Computed values

1. perovskite BaZrO3 with 1 Y for Zr and 1 interstitial H in 8 formula units, lowest arrangement found, stress-free, space group P1, pseudocubic axes a ≤ b ≤ c: r²SCAN+rVV10 (remark: not checked against measurements; includes local shifts around the defects) average a-axis polar displacement of zirconium atoms 0.014 Å, mean Zr polar displacement along the b axis 0.013 Å, average c-axis polar displacement of zirconium atoms 0.000 Å
2. perovskite BaZrO3:Nb,N (1 Nb_Zr + 1 N_O per 8 f.u.), lowest arrangement found, stress-free, space group P4, pseudocubic axes a ≤ b ≤ c: r²SCAN+rVV10 (remark: not checked against measurements; includes local shifts around the defects) average a-axis polar displacement of zirconium atoms 0.000 Å, mean Zr polar displacement along the b axis 0.000 Å, average c-axis polar displacement of zirconium atoms 0.027 Å, point-charge polarization with formal ionic charges 6.2 μC/cm2